DFT results

Au4Ag7 (P-6m2), Pt substituting for Au (11-fold site), 1 in 16
functional: PBEsol
mean density of states in a window of roughly ±0.4 eV centred on E_F: 0.285 states/eV per atom

MgPt2Zn2Ga2 (R-3m), Pd substituting for Pt, 1 in 8
functional: rev-vdW-DF2
mean density of states in a window of roughly ±0.4 eV centred on E_F: 0.270 states/eV per atom

MgSc2Sn2 intermetallic (P4/mbm), neutral scandium-on-tin antisite defect (ScSn), 30-atom simulation cell
functional: HSE06
mean density of states in a window of roughly ±0.4 eV centred on E_F: 0.451 states/eV per atom

Zr2Rh2In intermetallic (P4/mbm)
functional: HSE06
mean density of states in a window of roughly ±0.4 eV centred on E_F: 0.509 states/eV per atom

CoPtNi2Al2 intermetallic (P4mm), substitutional copper on the cobalt site (CuCo), substituted fraction x = 1/4
functional: HISS
mean density of states in a window of roughly ±0.4 eV centred on E_F: 0.285 states/eV per atom
spin polarization ratio near the Fermi energy: -1.50 %
total magnetic moment per cell: 6.34 Bohr magnetons
highest spin magnetic moment among all atomic sites: 1.951 Bohr magnetons

Cu3SiTe4 (I-42m)
functional: PBEsol
mean density of states in a window of roughly ±0.4 eV centred on E_F: 0.418 states/eV per atom

francium gallium phosphide (FrGaP) (Immm)
functional: r2SCAN+D4+SOC
mean density of states in a window of roughly ±0.4 eV centred on E_F: 0.200 states/eV per atom

MgZr3 intermetallic (P4/mmm), substitutional niobium on the zirconium site (NbZr) (next to 12 Zr), substituted fraction x = 1/27
functional: SOGGA
mean density of states in a window of roughly ±0.4 eV centred on E_F: 1.017 states/eV per atom